When an O atom (bonded to 1 Ga and 2 Zn at 1.78 to 1.95 Å) in amorphous Ga-Zn oxide (Ga:Zn = 1:5) (defect-free, quenched sample 1) is calculated with LAK on r2SCAN geometries (remark: such values missed their lab check; a learned potential made the glass), the quadrupole coupling C_Q of ¹⁷O is 4.01 MHz. We ran r²SCAN on an O atom (neighbours Ga at 1.82 Å (which has 4 O), In at 2.11 Å (5 O), Zn at 2.18 Å (4 O), In at 2.22 Å (6 O); 1.58 Å from the defect) at an O vacancy (charge +2; the missing O was bonded to 1 In, 2 Ga and 1 Zn; nearest metals Zn at 2.0 Å, In at 2.1 Å, Ga at 2.2 Å, Ga at 2.3 Å and In at 3.7 Å) in amorphous indium gallium zinc oxide with an atomic ratio of In:Ga:Zn = 3:1:2 (remark: such values missed their lab check; a learned potential made the glass; includes a lasting rearrangement of the glass) and found that its quadrupole coupling C_Q of ¹⁷O is 1.97 MHz and its field-gradient asymmetry η is 0.23.